Simulation summary

According to DFT-r2SCAN, Al4Ru5W (space group P4/mmm) (at 5 GPa) has an average volume per atom of 13 Å³/atom. According to TASK, Fe4Rh5Zn (space group P4/mmm) has a near-Fermi-level density of states (DOS, window half-width ≈ 0.2 eV) of 0.419 states/eV per atom, a spin polarization around the Fermi energy of -66.93 % and a highest spin moment of any atom of 3.554 μ_B.